According to r²SCAN+rVV10, SnGe2Se6 in C2/c has an effective mass of electrons of 0.40 m_e.